| Formula | Space group | System | Method | Remark | Result |
|---|---|---|---|---|---|
| rutile GeO₂ | P4₂/mnm | Ni_Ge, charge -2, spin 1, about D2h symmetry, nucleus: Ge with 6 O at 1.81 to 1.96 Å, 3.39 Å from the atom with the most spin, mean of 4 alike | PBEsol on HSE06 geometries | the isotropic part lacks core polarization | isotropic ⁷³Ge hyperfine coupling a -1.27 MHz; axial ⁷³Ge hyperfine coupling b (A∥ = a + 2b) -0.12 MHz |
| monoclinic Ga₂O₃ | - | V_O-S_O associate, on the O site with 3 Ga neighbours at a mean 1.91 Å and the O site with 3 Ga neighbours at a mean 1.91 Å, net spin 1 μB at charge +1 and 0 μB at charge 0, in a metastable form at charge 0 | HSE | one charge is never the lowest (negative U); the host also self-traps holes; such values missed their lab check | emission width at 0 K (hole capture at charge 0) 0.50 eV |
| AlAs | F-43m | recoiling Al atom, bonded to 4 As, 144-atom cell at 0 K, kicked about 3° off [111], 3° from pointing at a bonded neighbour, on a line that passes 0.1 Å from the As atom 2.5 Å ahead, one trajectory after a recoil of 24.8 eV | r2SCAN molecular dynamics | - | kinetic energy of the struck atom (at 3.4 fs) 23.15 eV; kinetic energy of the struck atom (at 5.17 fs) 20.00 eV; kinetic energy of the struck atom (at 7.12 fs) 13.74 eV; kinetic energy of the struck atom (at 11.09 fs) 0.65 eV; kinetic energy of the struck atom (at 15.98 fs) 4.60 eV; kinetic energy of the struck atom (at 24.24 fs) 7.37 eV |
| wurtzite-type AlN containing Zr at 6.25% of cation sites and charge-balancing cation vacancies at 2.08% of cation sites | - | (0001) film at -1% biaxial strain, one quasi-random Al44Zr3N48 cell, uniform polarization reversal through the layered hexagonal structure | HSE06 on r2SCAN+rVV10 geometries | not checked against measurements | switching barrier 394.0 meV per formula unit |
| gaseous YCl3(NCMe)⁻ | - | doublet, rearranged, anion of: (acetonitrile)trichloroyttrium | ωB97X-D3(BJ) | - | zero-point energy 1.324 eV |
| gas-phase proton-transfer reaction GeH₄ + CH₃C(O)OH → GeH₃OC(CH₃)(O) + H₂ | - | - | transition-state theory with Eckart tunneling on ωB97M-V//ωB97X-D3(BJ) | this method missed its lab check on rates | log10 of the reaction probability per collision (100 °C, high-pressure limit) -24.7; log10 of the reaction probability per collision (200 °C, high-pressure limit) -20.4; log10 of the reaction probability per collision (300 °C, high-pressure limit) -17.5; log10 of the reaction probability per collision (400 °C, high-pressure limit) -15.4 |
| hexagonal La₂O₃ | P3̄m1 | Cu_La, charge 0, atom: O with 1 Cu at 1.90 Å and 5 La at 2.67 to 3.25 Å, 1.9 Å from the defect | PBEsol ΔSCF on r2SCAN geometries | such values missed their lab check | core-level O 1s binding-energy shift (relative to the same site in the perfect crystal) 0.58 eV; core-level O 1s binding-energy shift (relative to the mean over O's sites in the perfect crystal) 0.32 eV |
| adsorbed HCl on CoSi(100) (mixed Co/Si termination, H precoverage 15.4 nm⁻²) | - | 1.17 nm² cell | rev-vdW-DF2 | - | net Bader charge on the adsorbate -0.08 e; work function change on adsorption 0.40 eV; highest harmonic wavenumber of the adsorbate 2384 cm-1 |